{"formula": "pristine Si₀.₅Ge₀.₅(100) with buckled dimers in a p(2×2) arrangement", "case": "surface Ge atom (bonded to 3 Si, and to Si of the adsorbate; 0.4 Å below the adsorbate-free surface's top heavy atom) beside reacted SiMe2(NMe2)2 (split into C4H12NSi (on Ge and Si) and C2H6N (on Si)), surface concentration Γ = 0.82 nm⁻²", "xc": "HSE06 ΔSCF on r2SCAN+rVV10 geometries", "remark": "its lab check passed, but had no case like this; one random arrangement of the alloy; a 3p hole stands in for the 3d one; other products may be lower", "Ge 3d5/2 XPS binding energy referred to the vacuum level of the surface before adsorption and calibrated to a single measured peak [eV]": 34.10, "Ge 3d5/2 relative binding energy (substrate line set to zero) [eV]": 0.16}
{"formula": "amorphous oxide with a metal composition of In:Ga:Zn = 1:1:4", "case": "O atom (bonded to 1 In and 3 Zn; 3.35 Å from the defect) at an O vacancy (charge +2; the missing O was bonded to 1 In, 1 Ga and 2 Zn; nearest metals Zn at 1.7 Å, Zn at 2.1 Å, Ga at 2.3 Å, In at 2.7 Å and Zn at 3.1 Å)", "xc": "r²SCAN", "remark": "not checked against measurements; a learned potential made the glass; without the cell's charged background, about 0.2 eV higher per unit of positive charge; with the core hole its sign may differ", "O 1s binding energy shift without final-state effects, relative to the O average in the defect-free film [eV]": 0.10, "O 1s binding energy shift in the initial-state approximation, relative to the same atom without the defect [eV]": 0.09}
{"formula": "tetragonal (P42/nmc) HfO2 with Gd on 6.25% of the cation sites and compensating vacancies on 1.56% of the O sites", "case": "clamped to the polar phase's (001) plane at 0% biaxial strain, in its own lowest orientation, one quasi-random Hf30Gd2O63 cell", "xc": "r2SCAN+rVV10", "remark": "the tetragonal cell is distorted, and is tetragonal only on average", "effective CN of Gd": 7.5, "d_mean(Gd), bond length [Å]": 2.350, "effective CN of Hf": 6.4, "d_mean(Hf), bond length [Å]": 2.124, "effective CN of O": 3.3, "d_mean(O), bond length [Å]": 2.133}
{"formula": "methylated amorphous SiO₂ with 2.8 × 10¹⁴ Si-CH₃/cm² and 1.4 × 10¹⁴ OH/cm² (SiOCH model)", "case": "reaction O-H* + MoO2Br2 → O-MoOBr2(OH)*, 1.45 nm² supercell", "xc": "r2SCAN+rVV10", "remark": "this method missed its lab check on barriers; one patch of a glass that a learned potential made; the slab may have a lower form", "activation barrier from the adsorbed state [eV]": 1.07, "TS energy relative to separated reactants [eV]": 0.37}